Simulation summary

When Rh3In2Ge5 [I4/mmm, tetragonal] is calculated with r2SCAN meta-GGA, the theoretical density is 8.55 g/cc, the energy above the lowest-energy combination of other phases is -3 meV/atom, the E_coh is 4.42 eV per atom and the DOS(EF) is 0.25 per eV per atom. When KTiS2 [R-3m, rhombohedral] is calculated with DFT (PBE), the theoretical density is 2.97 g/cc, the energy above the lowest-energy combination of other phases is 56 meV/atom, the E_coh is 4.43 eV per atom and the DOS(EF) is 0.37 per eV per atom.